Calculated properties

Crystal & System & Method & Remark & Barrier for the same area of wall without the defect [eV] \\
\hline
H$_i$⁺ bonded to O at the 180° domain boundary on the (010) plane in polar Pca2₁ ZrO$_2$ & sign-flipped tetragonal distortion, zero polar-layer shift, Pbca-like at the wall, q = +1, defect at x = 0.25, y = 0.75, z = 0.25 of the nonpolar parent cell, 3-fold O site, areal density 1/(54 Å²) on the wall, wall migration with oxygen passing through the plane of cations & HSE06 on r²SCAN+rVV10 geometries & not checked against measurements & 0.768 \\
calcium substituting for aluminum at the 180-degree domain wall on (11$\bar{2}$0) in wurtzite AlN & armchair domain wall, defect charge -1, wall area per defect 107 Å², moving as a flat plane & r²SCAN+rVV10 & not checked against measurements & 2.042 \\
V_O at the 180° (010) domain wall in orthorhombic Pca2_1 ZrO$_2$ & sign-flipped tetragonal distortion, zero polar-layer shift, Pbca-like at the wall, q = +2, defect at x = 0.25, y = 0.25, z = 0.25 of the nonpolar parent cell, 4-fold O site, areal density 1/(54 Å²) on the wall, wall migration with oxygen passing through the plane of cations & r²SCAN on r²SCAN+rVV10 geometries & not checked against measurements & 0.688 \\
silicon substituting for gallium at the 180-degree domain wall on (10$\bar{1}$0) in wurtzite GaN & IDB*-type inversion domain wall (zigzag), defect in the +1 charge state, areal defect density 1/99 Å⁻², flat-wall migration & r²SCAN on r²SCAN+rVV10 geometries & not checked against measurements & 3.418 \\
Mg in place of Al at the 180° domain wall on (21-30) in wurtzite AlN & an IDB* with a kink every 2½ cells, whose step moves those kinks, at +2% biaxial strain across the polar axis, charge -1, one defect per 82 Å² of wall & HSE06 on r²SCAN+rVV10 geometries & not checked against measurements & 0.824 \\
180° (10$\bar{1}$0) domain wall in wurtzite GaN containing a V_Ga–O_N defect complex & IDB* zigzag wall, q = -2, defect sites (0.333, 0.667, 0) and (-0.333, 0.333, 0) in the paraelectric reference cell, 99 Å² of wall per defect, wall kept planar as it moves & PBEsol on r²SCAN+rVV10 geometries & not checked against measurements & 3.305 \\
H$_i$⁺ bonded to O at the 180° domain boundary on the (010) plane in polar Pca2₁ HfO$_2$ & with the tetragonal pattern reversed and the polar layers in register, which is locally Pbca, charge +1, defect at (0.25, 0.25, 0.25) of the non-polar parent's cell, 4-fold O site, one defect per 53 Å² of wall, wall moving with oxygen staying in its cation tetrahedron & PBEsol on r²SCAN+rVV10 geometries & not checked against measurements & 1.937 \\
vacancy of O at the head-to-tail 90° domain wall on (101) in tetragonal PbTiO3 & defect charge +2, position (0.5, 0, 0.5) in the cell of the nonpolar reference structure, wall area per defect 89 Å² & r²SCAN+rVV10 & not checked against measurements; a lower bound & 0.043 \\